- YAlSn (space group Cmcm, No. 63): r2SCAN meta-GGA Im ε$_{inter}$ at ħω = 0.5 eV 26, Im ε$_{inter}$ at ħω = 0.75 eV 37, Im ε$_{inter}$ at ħω = 1 eV 28, Im ε$_{inter}$ at ħω = 1.25 eV 25, Im ε$_{inter}$ at ħω = 1.5 eV 27, Im ε$_{inter}$ at ħω = 2 eV 24
- SrNiSn (space group P4/nmm, No. 129): r2SCAN meta-GGA Im ε$_{inter}$ at ħω = 0.5 eV 40, Im ε$_{inter}$ at ħω = 0.75 eV 11, Im ε$_{inter}$ at ħω = 1 eV 10, Im ε$_{inter}$ at ħω = 1.25 eV 8.9, Im ε$_{inter}$ at ħω = 1.5 eV 21, Im ε$_{inter}$ at ħω = 2 eV 12